Calculated properties

crystal, space group, case, theory, specific surface energy [J/m²]
Hf1 N4 Nb1 Zr2, R3m, "(11-20)-oriented surface, 7.9 Å slab", r2SCAN meta-GGA, 2.67